Simulation summary

ZnTe$_{0.6875}$Se$_{0.3125}$/Ga$_{0.0625}$In$_{0.9375}$P, pseudomorphic on InP(110) / HSE06 with spin–orbit coupling (remark: this method failed a lab check: barrier for electrons) / CBO (Ga0.0625In0.9375P − ZnTe0.6875Se0.3125) -0.765 eV